DFT results

rev-vdW-DF2 with spin-orbit coupling run on 3-layer-thick H-MoTe2 film stacked AbA-CaC-AbA, bottom-up stacking notation, uppercase anions, clamped-ion calculation with symmetric dual-gate doping and 300 K carriers (remark: not checked against measurements) finished: share of the doped holes in layer 1 from the bottom at p2D = 3×10¹³ cm⁻² = 0.44, share of the doped holes in layer 2 from the bottom at p2D = 3×10¹³ cm⁻² = 0.13, share of the doped holes in layer 3 from the bottom at p2D = 3×10¹³ cm⁻² = 0.44, share of the doped holes in layer 1 from the bottom at p2D = 1×10¹³ cm⁻² = 0.44, share of the doped holes in layer 2 from the bottom at p2D = 1×10¹³ cm⁻² = 0.12, share of the doped holes in layer 3 from the bottom at p2D = 1×10¹³ cm⁻² = 0.44